[r2SCAN0] CaAl12O19 in P63/mmc: magnetization M = 0.00 μB per atom
[r²SCAN] Mn2Fe3Al4 in P-3m1: magnetization M = 1.49 μB per atom
[r²SCAN] Hf2Ag in #139: magnetization M = 0.00 μB per atom
[r²SCAN] Nb2SbS2 in #11: magnetization M = 0.00 μB per atom
[r²SCAN] La5Bi2O12 in #12: magnetization M = 0.00 μB per atom
[r²SCAN] Hg2GeSiP4 in #82: magnetization M = 0.00 μB per atom
[r²SCAN] Y2MgSn2 in #127: magnetization M = 0.00 μB per atom
[r2SCAN+rVV10] BiCuP2Se6 in #148: magnetization M = 0.00 μB per atom